First-principles data

MACE-MPA-0 (machine-learned potential) predicts that Ni₃Pt₅ [I4̄m2] has a Hill-averaged shear modulus G_H of 74.91 GPa, a VRH-averaged elastic modulus E of 202.9 GPa, an elastic stiffness constant C11 of 297.2 GPa, an elastic stiffness constant C12 of 202.3 GPa, an elastic stiffness constant C13 of 195.0 GPa and an elastic stiffness constant C33 of 310.5 GPa.

MACE-MPA-0 (machine-learned potential) predicts that BiSc₂LiO₆ [R3] (R3 atomic arrangement with 12% mixed pairs) has a Hill-averaged shear modulus G_H of 38.19 GPa, a VRH-averaged elastic modulus E of 99.74 GPa, an elastic stiffness constant C11 of 173.8 GPa, an elastic stiffness constant C12 of 86.10 GPa, an elastic stiffness constant C13 of 41.58 GPa and an elastic stiffness constant C33 of 115.9 GPa.

SevenNet-0 (machine-learned potential) predicts that AgGaBa₂O₄ [P4/mmm] (lattice parameters set to Ba₂ScAgO₄ values) has a Hill-averaged shear modulus G_H of 28.47 GPa, a VRH-averaged elastic modulus E of 74.29 GPa, an elastic stiffness constant C11 of 94.24 GPa, an elastic stiffness constant C12 of 41.68 GPa, an elastic stiffness constant C13 of 44.74 GPa and an elastic stiffness constant C33 of 126.5 GPa.

r2SCAN meta-GGA gives TiNiPb [F-43m] (on the lattice of TiPtPb) a Hill-averaged shear modulus G_H of 39.72 GPa, a VRH-averaged elastic modulus E of 97.32 GPa, an elastic stiffness constant C11 of 116.4 GPa, an elastic stiffness constant C12 of 30.31 GPa and an elastic stiffness constant C44 of 37.66 GPa.

PET-OMat-S (machine-learned potential) gives HgZn₃Se₂Te₂ [Amm2] a Hill-averaged shear modulus G_H of 19.93 GPa, a VRH-averaged elastic modulus E of 52.05 GPa, a ν_H of 0.306, a polycrystalline longitudinal sound velocity of 3.463 km/s, a transverse elastic wave velocity in the polycrystal of 1.831 km/s and a θ_D from elastic constants of 200.0 K.

GGA-PBEsol predicts that Li₂Ge₂Se₃ [C2/m] has a Hill-averaged shear modulus G_H of 16.65 GPa, a VRH-averaged elastic modulus E of 41.17 GPa, a ν_H of 0.236, a polycrystalline longitudinal sound velocity of 3.453 km/s and a transverse elastic wave velocity in the polycrystal of 2.029 km/s.

SevenNet-l3i5 (machine-learned potential) gives ScInPbBr6 [P312] a Hill-averaged shear modulus G_H of 3.59 GPa, a VRH-averaged elastic modulus E of 9.64 GPa, an elastic stiffness constant C11 of 19.99 GPa, an elastic stiffness constant C12 of 13.93 GPa, an elastic stiffness constant C13 of 6.54 GPa and an elastic stiffness constant C33 of 9.39 GPa.

SevenNet-0 (machine-learned potential) predicts that Zr₃PO [R3̄] has a Hill-averaged shear modulus G_H of 46.05 GPa, a VRH-averaged elastic modulus E of 127.8 GPa, an elastic stiffness constant C11 of 249.9 GPa, an elastic stiffness constant C12 of 134.9 GPa, an elastic stiffness constant C13 of 168.0 GPa and an elastic stiffness constant C33 of 282.0 GPa.

SevenNet-l3i5 (machine-learned potential) predicts that Ba2SnGeO6 [P4/mmm] has a Hill-averaged shear modulus G_H of 95.66 GPa, a VRH-averaged elastic modulus E of 233.9 GPa, an elastic stiffness constant C11 of 254.3 GPa, an elastic stiffness constant C12 of 87.20 GPa, an elastic stiffness constant C13 of 84.35 GPa and an elastic stiffness constant C33 of 243.8 GPa.

PET-OMat-S (machine-learned potential) predicts that LiHfRhPb [F-43m] has a Hill-averaged shear modulus G_H of 54.53 GPa, a VRH-averaged elastic modulus E of 141.8 GPa, an elastic stiffness constant C11 of 167.2 GPa, an elastic stiffness constant C12 of 93.64 GPa, an elastic stiffness constant C44 of 71.02 GPa and a ν_H of 0.300.

SevenNet-0+D3(BJ) (machine-learned potential) predicts that Be₂Cd₃Se₅ [Imm2] has a Hill-averaged shear modulus G_H of 19.06 GPa, a VRH-averaged elastic modulus E of 51.03 GPa, a ν_H of 0.339, a polycrystalline longitudinal sound velocity of 3.804 km/s, a transverse elastic wave velocity in the polycrystal of 1.878 km/s and a θ_D from elastic constants of 220.6 K.

MACE-MPA-0 (machine-learned potential) predicts that PbGeSeO₆ [P312] (lattice parameters set to PbGeTeO₆ values) has a Hill-averaged shear modulus G_H of 41.51 GPa, a VRH-averaged elastic modulus E of 104.5 GPa, an elastic stiffness constant C11 of 177.0 GPa, an elastic stiffness constant C12 of 70.10 GPa, an elastic stiffness constant C13 of 26.36 GPa and an elastic stiffness constant C33 of 96.27 GPa.